Calculated properties

formula	case	method	remark	C_Q(¹⁷O) [MHz]
InGaZnO4 (amorphous, quench rate = 3 K/ps)	O atom (bonded to 1 In, 2 Ga and 1 Zn; 2.80 Å from the defect) at an O vacancy holding two H (charge +2; as one H on metal and a hydroxyl; the missing O was bonded to 1 In, 1 Ga and 1 Zn; nearest metals In at 2.0 Å, Ga at 2.0 Å, Zn at 2.5 Å, Zn at 2.9 Å and Ga at 2.9 Å)	HSE06 on r2SCAN geometries	such values missed their lab check; a learned potential made the glass	-4.83